Computed values

According to HSE06 on r²SCAN+rVV10 geometries, a free-standing HfO₂ slab (parent phase: non-polar orthorhombic Pbcn, orientation: (100), cation layers: 6) (planes indexed using lattice constants 4.9, 5.7, 5.2 Å, after adsorption of 2 H₂O on each face of the 30 Å² cell) (remark: not checked against measurements; sensitive to the arrangement of H; the k-mesh can miss a band edge) has an electron affinity from the bulk CBM, averaged over both surfaces of 1.85 eV.
According to one-shot HSE06 on r²SCAN+rVV10 orbitals and geometries, a substrate-free ZrO₂ film 12 cation layers thick, cut parallel to the (100) plane of the tetragonal P42/nmc crystal (pristine surface, indexed using lattice parameters 3.6, 3.6 and 5.2 Å) (remark: not checked against measurements; the k-mesh can miss a band edge) has an electron affinity from the bulk CBM, averaged over both surfaces of 1.15 eV.
According to HSE06 on r²SCAN+rVV10 geometries, a free-standing (112)-oriented anatase TiO₂ film (I41/amd, 6 cation layers thick) (εxx = εyy = -2%, clean slab) (remark: not checked against measurements; the k-mesh can miss a band edge) has an electron affinity from the bulk CBM, averaged over both surfaces of 5.26 eV.
At the r²SCAN+rVV10 level, a free-standing (100) film of 6 cation layers cut from θ (C2/m) Al2O3 (indexed on a 11.8 × 2.9 × 5.6 Å cell, 2×1 cell, with 5 H2O taken up on each face per 33 Å² cell) (remark: not checked against measurements; some molecules are loosely bound and turn easily; sensitive to the arrangement of H; the k-mesh can miss a band edge) shows a χ (from bulk CBM, face with higher E_vac) of -0.79 eV and a bulk-referenced electron affinity (lower-vacuum-level side) of -0.82 eV.
According to one-shot HSE06 on r²SCAN+rVV10 orbitals and geometries, a free-standing (010) film of 5 cation layers cut from polar orthorhombic (Pca21) Hf0.5Zr0.5O2 (polar axis c, Hf and Zr in alternate planes, bare) (remark: not checked against measurements; the k-mesh can miss a band edge) has a χ (from bulk CBM, face with higher E_vac) of 3.02 eV and a bulk-referenced electron affinity (lower-vacuum-level side) of 2.71 eV.